Computed values

DFT (r2SCAN) predicts that Co at the Ir(111)/TaN(0001) coincidence interface with N-terminated WC-type TaN (one solute per 1.02 nm² of interface, lattice-matched at 16:13 surface cells with a 13.9° twist, mismatch strain of 2.7% and 2.7% taken up by TaN) (remark: not checked against measurements; an idealized interface, with no sites tried inside the TaN; the fracture surfaces are metastable) has a solute free-surface segregation energy, Ir fracture surface vs bulk Ir substitutional site (negative if favourable) of -1.56 eV.